At the ωB97X-D3(BJ) level, gaseous Fe(OH)2 (name: dihydroxoiron) shows a Fe-O distance (center to ligand) of 1.791 Å and a O-Fe-O angle of 178 degrees. According to ωB97X-D3(BJ), gaseous Fe(OH)2⁺ (sextet, cation of: dihydroxoiron) has a Fe-O distance (center to ligand) of 1.698 Å and a O-Fe-O angle of 151 degrees. At the ωB97X-D3(BJ) level, gaseous FeOBr (name: bromooxoiron) shows a Fe-O distance of 1.632 Å, a Fe-Br distance of 2.302 Å and a Br-Fe-O angle of 180 degrees. According to ωB97X-D3(BJ), gaseous FeOCl2 (name: dichlorooxoiron) has a Fe-O distance of 1.575 Å, a Fe-Cl distance (center to ligand) of 2.111 Å, a Cl-Fe-Cl angle of 141 degrees and a Cl-Fe-O angle of 109 degrees.